Simulation summary

compound; space group; functional; result
Mg2Ag4Zn; Cmmm; DFT-r2SCAN; "orbital-resolved DOS at E_F for Ag 4d (eV⁻¹ per Ag atom) 0.039; orbital-resolved DOS at E_F for Zn 3d (eV⁻¹ per Zn atom) 0.004"
PtRh8Y3; R-3m; DFT-r2SCAN; enthalpy of formation -0.67 eV per atom
Y3Fe2Sn4; P-1; DFT-r2SCAN; D(E_F) 0.38 per eV per atom
spinel nickel germanate; -; r²SCAN+U; "3d-projected electron count per Ni site in the occupied bands 8.2; occupied Ni 3d band centre relative to the VBM -2.63 eV; 4s-projected electron count per Ge site in the occupied bands 0.6; occupied Ge 4s band centre relative to the VBM -8.09 eV; 4p-projected electron count per Ge site in the occupied bands 1.0; occupied Ge 4p band centre relative to the VBM -5.03 eV"
Fe7Si; I4/mmm; DFT-r2SCAN; bulk modulus B 173 GPa
CaYbAsCl; R3m; r²SCAN+rVV10; avg. Im ε_inter for λ from 800 to 2500 nm 4.6
C9H12ClN3O3Zn; P-1; r²SCAN+rVV10; "shortest H–O distance 0.97 angstrom; shortest N–H distance 1.02 angstrom; shortest H–C distance 1.08 angstrom; shortest C–O distance 1.26 angstrom; shortest N–C distance 1.29 angstrom; C–C nearest-neighbor distance 1.38 angstrom"
ClO2RuF6; P2/c; r²SCAN+rVV10; "shortest Cl–O distance 1.41 angstrom; shortest Ru–F distance 1.84 angstrom"